NHNH_ads on molybdenum (111) by rev-vdW-DF2 → closest N(ads)–Mo(surf) contact 2.13 Å, internal N-H bond length of the adsorbate 1.03 Å, intra-adsorbate N–N bond length 1.42 Å
NH3 adsorbed on Mo/N-terminated β-Mo2N(001) by rev-vdW-DF2 (remark: the program warned about an electronic state) → closest N(ads)–Mo(surf) contact 2.27 Å, max. N-H bond length (adsorbate) 1.03 Å